{"compound": "Hg3Zn5S6Te2", "space_group": "P3m1", "method": "PET-OMAD-S (machine-learned potential)", "arithmetic mean of the Voigt and Reuss shear moduli [GPa]": 19.82, "Young's modulus (Voigt–Reuss–Hill average) [GPa]": 53.54, "single-crystal elastic constant C11 [GPa]": 84.96, "single-crystal elastic constant C12 [GPa]": 46.46, "single-crystal elastic constant C13 [GPa]": 41.69, "single-crystal elastic constant C33 [GPa]": 109.7}
{"compound": "RbZn2Cl5", "space_group": "C2", "method": "PET-MAD-S 1.6 (machine-learned potential)", "arithmetic mean of the Voigt and Reuss shear moduli [GPa]": 3.90, "Young's modulus (Voigt–Reuss–Hill average) [GPa]": 10.22, "Hill-averaged Poisson ratio": 0.309, "longitudinal wave velocity of the polycrystalline aggregate [km s⁻¹]": 2.200, "transverse acoustic velocity vT in polycrystalline form [km s⁻¹]": 1.156, "θD from elastic constants [K]": 126.8}
{"compound": "Sr2PdPt5Al4", "space_group": "Cmmm", "method": "PET-OMat-S (machine-learned potential)", "arithmetic mean of the Voigt and Reuss shear moduli [GPa]": 62.72, "Young's modulus (Voigt–Reuss–Hill average) [GPa]": 159.0, "Hill-averaged Poisson ratio": 0.268, "longitudinal wave velocity of the polycrystalline aggregate [km s⁻¹]": 4.411, "transverse acoustic velocity vT in polycrystalline form [km s⁻¹]": 2.485, "θD from elastic constants [K]": 310.7}
{"compound": "Ti3ZrNb2GeSi2", "space_group": "Amm2", "method": "PET-MAD-S 1.6 (machine-learned potential)", "arithmetic mean of the Voigt and Reuss shear moduli [GPa]": 81.16, "Young's modulus (Voigt–Reuss–Hill average) [GPa]": 205.8, "Hill-averaged Poisson ratio": 0.268, "longitudinal wave velocity of the polycrystalline aggregate [km s⁻¹]": 6.476, "transverse acoustic velocity vT in polycrystalline form [km s⁻¹]": 3.646, "θD from elastic constants [K]": 473.4}
{"compound": "HfZrInAl", "space_group": "P4mm", "method": "PET-OMAD-S (machine-learned potential)", "arithmetic mean of the Voigt and Reuss shear moduli [GPa]": 56.42, "Young's modulus (Voigt–Reuss–Hill average) [GPa]": 143.8, "single-crystal elastic constant C11 [GPa]": 173.0, "single-crystal elastic constant C12 [GPa]": 72.28, "single-crystal elastic constant C13 [GPa]": 75.64, "single-crystal elastic constant C33 [GPa]": 162.3}
{"compound": "BiAsTe3", "space_group": "C2/m", "method": "rVV10", "arithmetic mean of the Voigt and Reuss shear moduli [GPa]": 18.45, "Young's modulus (Voigt–Reuss–Hill average) [GPa]": 46.88, "Hill-averaged Poisson ratio": 0.271}
{"compound": "C4H5BrAtN3", "space_group": "P-1", "method": "rVV10", "arithmetic mean of the Voigt and Reuss shear moduli [GPa]": 5.47, "Young's modulus (Voigt–Reuss–Hill average) [GPa]": 14.53, "Hill-averaged Poisson ratio": 0.328}
{"compound": "PdNi6Ge4", "space_group": "P3m1", "method": "MACE-MPA-0 (machine-learned potential)", "arithmetic mean of the Voigt and Reuss shear moduli [GPa]": 25.81, "Young's modulus (Voigt–Reuss–Hill average) [GPa]": 72.93, "single-crystal elastic constant C11 [GPa]": 210.4, "single-crystal elastic constant C12 [GPa]": 159.4, "single-crystal elastic constant C13 [GPa]": 112.1, "single-crystal elastic constant C33 [GPa]": 138.5}
{"compound": "IrIn2", "space_group": "Fm-3m", "system": "on the lattice of IrPb2", "method": "MACE-MPA-0 (machine-learned potential)", "arithmetic mean of the Voigt and Reuss shear moduli [GPa]": 15.10, "Young's modulus (Voigt–Reuss–Hill average) [GPa]": 39.94, "single-crystal elastic constant C11 [GPa]": 58.22, "single-crystal elastic constant C12 [GPa]": 27.13, "single-crystal elastic constant C44 [GPa]": 14.81, "Hill-averaged Poisson ratio": 0.323}
{"compound": "NaCdBr3", "space_group": "R-3", "method": "MACE-MPA-0 (machine-learned potential)", "arithmetic mean of the Voigt and Reuss shear moduli [GPa]": 7.41, "Young's modulus (Voigt–Reuss–Hill average) [GPa]": 19.81, "single-crystal elastic constant C11 [GPa]": 33.26, "single-crystal elastic constant C12 [GPa]": 17.27, "single-crystal elastic constant C13 [GPa]": 13.14, "single-crystal elastic constant C33 [GPa]": 29.43}
{"compound": "Au7Pt2", "space_group": "P-31m", "method": "SevenNet-l3i5 (machine-learned potential)", "arithmetic mean of the Voigt and Reuss shear moduli [GPa]": 24.41, "Young's modulus (Voigt–Reuss–Hill average) [GPa]": 69.59, "single-crystal elastic constant C11 [GPa]": 195.2, "single-crystal elastic constant C12 [GPa]": 136.1, "single-crystal elastic constant C13 [GPa]": 132.3, "single-crystal elastic constant C33 [GPa]": 208.6}
{"compound": "full-Heusler HfNi2Sn", "method": "CHGNet 0.3.0 (machine-learned potential)", "arithmetic mean of the Voigt and Reuss shear moduli [GPa]": 9.34, "Young's modulus (Voigt–Reuss–Hill average) [GPa]": 27.42, "single-crystal elastic constant C11 [GPa]": 147.5, "single-crystal elastic constant C12 [GPa]": 139.1, "single-crystal elastic constant C44 [GPa]": 15.86, "Hill-averaged Poisson ratio": 0.468}
{"compound": "CoCu7", "space_group": "P-6m2", "method": "SevenNet-0 (machine-learned potential)", "arithmetic mean of the Voigt and Reuss shear moduli [GPa]": 28.57, "Young's modulus (Voigt–Reuss–Hill average) [GPa]": 79.28, "single-crystal elastic constant C11 [GPa]": 178.2, "single-crystal elastic constant C12 [GPa]": 113.0, "single-crystal elastic constant C13 [GPa]": 60.35, "single-crystal elastic constant C33 [GPa]": 231.2}
{"compound": "NbCo4Ga3", "space_group": "I4/mmm", "method": "PET-OMat-S (machine-learned potential)", "arithmetic mean of the Voigt and Reuss shear moduli [GPa]": 72.33, "Young's modulus (Voigt–Reuss–Hill average) [GPa]": 189.2, "single-crystal elastic constant C11 [GPa]": 278.7, "single-crystal elastic constant C12 [GPa]": 80.87, "single-crystal elastic constant C13 [GPa]": 134.3, "single-crystal elastic constant C33 [GPa]": 224.2}
{"compound": "Co2NiCuAl4", "space_group": "Amm2", "method": "PET-OMat-S (machine-learned potential)", "arithmetic mean of the Voigt and Reuss shear moduli [GPa]": 72.64, "Young's modulus (Voigt–Reuss–Hill average) [GPa]": 188.3, "Hill-averaged Poisson ratio": 0.296, "longitudinal wave velocity of the polycrystalline aggregate [km s⁻¹]": 6.481, "transverse acoustic velocity vT in polycrystalline form [km s⁻¹]": 3.489, "θD from elastic constants [K]": 505.0}
{"compound": "Y4SeTe5", "space_group": "C2/m", "method": "MACE-MPA-0 (machine-learned potential)", "arithmetic mean of the Voigt and Reuss shear moduli [GPa]": 18.33, "Young's modulus (Voigt–Reuss–Hill average) [GPa]": 45.38, "Hill-averaged Poisson ratio": 0.238, "longitudinal wave velocity of the polycrystalline aggregate [km s⁻¹]": 3.213, "transverse acoustic velocity vT in polycrystalline form [km s⁻¹]": 1.884, "θD from elastic constants [K]": 191.1}